Simulation summary

the (100) Sr3Sn2O7 surface (space group Cmc2_1, no. 36) was studied in DFT (r2SCAN), where its γ_surf equals 0.78 J/m^2. the (001) NiRu surface (space group Pmmn, no. 59) was studied in DFT (r2SCAN), where its γ_surf equals 2.64 J/m^2. Within DFT (r2SCAN), the (114) ZrGaAlGe surface (space group I-4m2, no. 119) is found to have a γ_surf of 1.09 J/m^2. Within DFT (r2SCAN), the (101) MgAl2SnN4 surface (space group P-42_1c, no. 114) (remark: may be polar) is found to have a γ_surf of 2.10 J/m^2. The (001) surface of AgCu2NbTe4 (space group P-42m) was studied in DFT (r2SCAN) (remark: may be polar), where its γ_surf equals 0.45 J/m^2. The (10-10) surface of MgMo6O12 (space group R-3) was studied in DFT (r2SCAN) (remark: may be polar), where its γ_surf equals 1.13 J/m^2. Within DFT (r2SCAN), the (031) Ti5Ge4 surface (space group Pnma, no. 62) is found to have a γ_surf of 1.84 J/m^2. the (10-11) Th2SiC surface (space group R-3m, no. 166) was studied in r2SCAN+rVV10, where its γ_surf equals 1.30 J/m^2. the (310) Be15PtSe16 surface (space group C2/m, no. 12) was studied in DFT (r2SCAN) (remark: perhaps lowered by a distortion), where its γ_surf equals 0.09 J/m^2. Within DFT (PBEsol), the (11-21) Hf3TaWSi3N surface (space group P-31m, no. 162) is found to have a γ_surf of 2.60 J/m^2. Within DFT (r2SCAN), the (100) LiCaB9 surface (space group C2/m, no. 12) is found to have a γ_surf of 2.09 J/m^2. the (110) AgHBrF surface (space group Cmc2_1, no. 36) was studied in r2SCAN+rVV10, where its γ_surf equals 0.27 J/m^2. the (111) ScPd surface (space group Pm-3m, no. 221) was studied in DFT (r2SCAN), where its γ_surf equals 1.46 J/m^2. Within r2SCAN+rVV10, the (101) KNaAgSbS4 surface (space group I-4, no. 82) is found to have a γ_surf of 0.35 J/m^2. The (001) surface of Y2ThNi2 (space group C2/m) was studied in DFT (r2SCAN), where its γ_surf equals 0.81 J/m^2. The (10-11) face of TeF6 (tellurium hexafluoride) (space group R-3, no. 148) was studied in r2SCAN+rVV10, where its γ_surf equals 0.12 J/m^2. The (011) surface of Rb2BeZnP2 (space group Pmma) was studied in DFT (r2SCAN) (remark: perhaps lowered by a distortion), where its γ_surf equals 0.39 J/m^2. Within r2SCAN+rVV10, the (310) surface of AlSbO4 (space group I41md) (remark: may be polar) is found to have a γ_surf of 1.93 J/m^2. The (100) surface of Cu2(HCO3)(NO3)3 (space group P21) was studied in r2SCAN+U+rVV10, where its γ_surf equals 0.19 J/m^2. Within DFT (r2SCAN), the (116) Ta4MoFe surface (space group P4/mmm, no. 123) is found to have a γ_surf of 3.05 J/m^2. Within r2SCAN+rVV10, the (21-31) Mg7TeI12 surface (space group R-3, no. 148) is found to have a γ_surf of 0.27 J/m^2. the (11-20) MgSc2Ga2O7 surface (space group P6_3mc, no. 186) was studied in DFT (r2SCAN), where its γ_surf equals 1.41 J/m^2. the (100) Mg8Ga11Sn8As27 surface (space group I-4, no. 82) was studied in DFT (r2SCAN), where its γ_surf equals 0.64 J/m^2. the (10-11) MgPt3 surface (space group R-3m, no. 166) was studied in DFT (r2SCAN) (remark: perhaps lowered by a distortion), where its γ_surf equals 1.33 J/m^2.